derived from the RPA on formation and cohesion (on PBEsol's orbitals) run on NbP2 (niobium diphosphide) (No. 12) finished: formation energy per phosphorus atom in the random phase approximation = -1.15 eV
derived from the RPA on formation and cohesion (on PBEsol's orbitals) run on V2P (divanadium phosphide) (No. 62) finished: formation energy per phosphorus atom in the random phase approximation = -2.46 eV
derived from the RPA on formation and cohesion (on PBEsol's orbitals) run on NiRhP (P-62m) finished: formation energy per phosphorus atom in the random phase approximation = -1.65 eV
derived from the RPA on formation and cohesion (on PBEsol's orbitals) run on Nb2P5 (C2/m) finished: formation energy per phosphorus atom in the random phase approximation = -0.91 eV